DFT results

The band of the Si-O stretch of O bonded to Hf and Si (mixed with the Si-O stretch of OH bonded to Si; the lower in wavenumber of 2 such; one mode per cell) at the reacting site before the step (O)2Hf(NEtMe)2* + H2O → (O)2Hf(NEtMe)(OH)* + HNEtMe (earlier: Hf(NEtMe)4 binds at O-H and loses NEtMe as HNEtMe, then the grafted group loses NEtMe as HNEtMe to another O-H) on OH-terminated amorphous SiO₂ (4.1 OH nm⁻²) (cell area 1.5 nm²) was studied in r2SCAN+rVV10 (remark: one small patch, and a learned potential made the glass), where its avg. bond length (stretching bonds) equals 1.600 angstrom, its Cartesian interatomic force constant along the bond equals 28.1 eV/Å² and its weight of the assigned motion in the band equals 65 %.